- a-SiZrMgOx (Si:Zr:Mg = 75:16:9): r2SCAN meta-GGA (remark: a learned potential made the glass) static dielectric constant 6.009
- amorphous Ge31As12Te47Se10: r2SCAN meta-GGA (remark: a learned potential made the glass) static dielectric constant 16.721
- amorphous Si66Al17B17 oxynitride with 54% N: r2SCAN meta-GGA (remark: a learned potential made the glass) static dielectric constant 6.907
- amorphous In58Sn19W14Si9 oxide: r2SCAN meta-GGA (remark: a learned potential made the glass) static dielectric constant 14.731
- a-SnGaOx (Sn:Ga = 72:28): r2SCAN meta-GGA (remark: a learned potential made the glass) static dielectric constant 13.800
- amorphous Hf80Y11Lu9 oxide: r2SCAN meta-GGA (remark: a learned potential made the glass) static dielectric constant 18.482
- a-GaSnZnZrOx (Ga:Sn:Zn:Zr = 50:23:18:9): r2SCAN meta-GGA (remark: a learned potential made the glass) static dielectric constant 14.169
- a-NbTiOx (Nb:Ti = 67:33): r2SCAN meta-GGA (remark: a learned potential made the glass) static dielectric constant 25.155
- a-BSiNaOx (B:Si:Na = 44:34:22): r2SCAN meta-GGA (remark: a learned potential made the glass) static dielectric constant 4.535
- a-TiGeTaOx (Ti:Ge:Ta = 46:33:21): r2SCAN meta-GGA (remark: a learned potential made the glass) static dielectric constant 15.032
- a-ZnGaInAlOx (Zn:Ga:In:Al = 39:31:25:5): r2SCAN meta-GGA (remark: a learned potential made the glass) static dielectric constant 12.972
- amorphous Si53Al47 oxynitride with 25% N: r2SCAN meta-GGA (remark: a learned potential made the glass) static dielectric constant 7.090
- a-Ge–Si–Se (8 at.% Ge, 36 at.% Si and 56 at.% Se): r2SCAN meta-GGA (remark: a learned potential made the glass) static dielectric constant 7.675
- amorphous Sn73Ge15Zn12 oxide: r2SCAN meta-GGA (remark: a learned potential made the glass) static dielectric constant 14.995
- amorphous hafnium zirconium lutetium silicon oxide (Zr/(Hf+Zr+Lu+Si) = 0.13, Lu/(Hf+Zr+Lu+Si) = 0.05, Si/(Hf+Zr+Lu+Si) = 0.05): r2SCAN meta-GGA (remark: a learned potential made the glass) static dielectric constant 18.909
- amorphous As19Ge10Se50Te21: r2SCAN meta-GGA (remark: a learned potential made the glass) static dielectric constant 13.163
- a-AlZrTaOx (Al:Zr:Ta = 40:36:24): r2SCAN meta-GGA (remark: a learned potential made the glass) static dielectric constant 16.862
- amorphous Hf87Al13 oxide: r2SCAN meta-GGA (remark: a learned potential made the glass) static dielectric constant 17.045
- amorphous tantalum zirconium hafnium oxide (Zr/(Ta+Zr+Hf) = 0.13, Hf/(Ta+Zr+Hf) = 0.11): r2SCAN meta-GGA (remark: a learned potential made the glass) static dielectric constant 18.135
- amorphous hafnium zirconium silicon oxide (Hf₀.₅Zr₀.₂₇Si₀.₂₃O₂): r2SCAN meta-GGA (remark: a learned potential made the glass) static dielectric constant 14.751
- a-SnGaZnOx (Sn:Ga:Zn = 43:34:23): r2SCAN meta-GGA (remark: a learned potential made the glass) static dielectric constant 12.962
- a-Si-Al-Ba-O-N (cation ratio Si:Al:Ba = 53:40:7, N/(N+O) = 0.1): r2SCAN meta-GGA (remark: a learned potential made the glass) static dielectric constant 6.741
- amorphous As28In19Te53: r2SCAN meta-GGA (remark: a learned potential made the glass) static dielectric constant 22.991
- a-AlSrOx (Al:Sr = 70:30): r2SCAN meta-GGA (remark: a learned potential made the glass) static dielectric constant 9.659
- a-Hf-Al-Si-O-N (cation ratio Hf:Al:Si = 48:36:16, N/(N+O) = 0.11): r2SCAN meta-GGA (remark: a learned potential made the glass) static dielectric constant 13.639
- amorphous Ta52Al25La23 oxide: r2SCAN meta-GGA (remark: a learned potential made the glass) static dielectric constant 17.145
- a-Sn-Zn-In-O (cation ratio Sn:Zn:In = 53:39:8): r2SCAN meta-GGA (remark: a learned potential made the glass) static dielectric constant 14.688
- a-Ge–Te–Se (30 at.% Ge, 54 at.% Te and 16 at.% Se): r2SCAN meta-GGA (remark: a learned potential made the glass) static dielectric constant 19.130
- a-AlSiOx (Al:Si = 60:40): r2SCAN meta-GGA (remark: a learned potential made the glass) static dielectric constant 6.395
- a-Ge–Si–Te–Se (39 at.% Ge, 10 at.% Si, 31 at.% Te and 20 at.% Se): r2SCAN meta-GGA (remark: a learned potential made the glass) static dielectric constant 18.580
- a-HfYOx (Hf:Y = 71:29): r2SCAN meta-GGA (remark: a learned potential made the glass) static dielectric constant 20.415
- a-Al-Si-O-N (cation ratio Al:Si = 60:40, N/(N+O) = 0.1): r2SCAN meta-GGA (remark: a learned potential made the glass) static dielectric constant 7.408